crystal; symmetry; theory; mean longitudinal polar phonon [meV]
BaGaAsO; No. 186; r2SCAN; 35
PrTaO4; No. 14; r2SCAN; 70
Ca2InVO6; No. 14; r2SCAN; 75
orthorhombic GeS2; Fdd2; r²SCAN+rVV10 and r²SCAN; 35
RbLiS; No. 129; r2SCAN; 34
BaCaMgSbAs; Cmc21; r²SCAN+rVV10 and r²SCAN; 22
TlTmS2; No. 166; r²SCAN+rVV10 and r²SCAN; 28
MgAgP; No. 216; r2SCAN; 35
Y2Ag2Se3S; No. 8; r2SCAN; 29
AsOF; No. 4; r²SCAN+rVV10 and r²SCAN; 61
Sn3GeO8; No. 71; r2SCAN; 73
cubic Na3SbSe4; -; r²SCAN+rVV10 and r²SCAN; 19
GaPTeSe3; P1; r²SCAN+rVV10 and r²SCAN; 21
Ba2ZrTiO6; No. 225; r2SCAN; 79
Li2AgSb; No. 216; r2SCAN; 27
TbCuS2; No. 14; r2SCAN; 32